compound	symmetry	system	method	remark	result
Cd$_{6}$ZnS$_{7}$	No. 160	-	PET-OMat-S (machine-learned potential)	-	cell volume per atom 25 Å³/atom
LiICl2	R-3m	-	rMS-RPBEl	doubtful: it relaxed to a cell whose proportions differ from the given one's by over 8%	cell volume per atom 53 Å³/atom
VSi	No. 198	-	PET-OMAD-S (machine-learned potential)	-	longitudinal sound speed in the polycrystalline material 7.254 km/s; S-wave velocity of the polycrystalline material 3.622 km/s; Debye temperature Θ$_{D}$ from the average sound velocity 515.1 K
CsRbLa2O4	P-6m2	-	r2SCAN	without LO-TO splitting	highest optical phonon frequency at Γ 434 cm^-1
ZrGe	Cmcm	+3% biaxial strain in the (001) plane	HSE06	-	minimum optical phonon frequency ω$_{min}$ at the Γ point (imaginary modes negative) 91.06 cm^-1
LaNbO4	P2/c	-	r2SCAN	-	⟨d$_{NN}$⟩ (La site, 8-fold coordination) 2.508 Å
Sr$_{2}$AuGa$_{3}$	No. 187	-	HSE06	-	density of states N(E) averaged over approximately E$_{F}$ ± 0.2 eV 0.564 states/eV per atom
Ba2Mg2SeS3	Pmm2	-1% uniaxial strain along [001]	r2SCAN	without LO-TO splitting	highest optical phonon frequency at Γ 339 cm^-1
KRbIn2As2O	Cm, #8	under +2.25% shear between [010] and [100]	PBEsol	-	minimum optical phonon frequency ω$_{min}$ at the Γ point (imaginary modes negative) 64.43 cm^-1
BeZn$_{4}$S$_{4}$Te	No. 160	-3.6% uniaxial strain along [11-20], other dimensions held	r2SCAN+rVV10	-	calculated lowest direct bandgap 0.446 eV
Ca$_{3}$SSe$_{2}$	No. 164	-	optPBE-vdW	-	formation energy -2.2 eV per atom
Cd$_{2}$Zn$_{2}$S$_{3}$Te	No. 156	-	r2SCAN	-	cell volume per atom 25 Å³/atom
BaSr2FeO5	Immm	-	OFR2	-	density of states N(E) averaged over approximately E$_{F}$ ± 0.4 eV 0.287 states/eV per atom; spin polarization ratio near the Fermi energy -68.69 %
CdZn$_{2}$S$_{3}$	No. 9	-	Stillinger-Weber (force field)	-	cell volume per atom 21 Å³/atom
PbZn3TeSSe2	Cm	-	r2SCAN	-	formation energy -0.6 eV per atom
InB$_{3}$As$_{4}$	No. 115	-	HISS	-	calculated E$_{g}$ 0.9 eV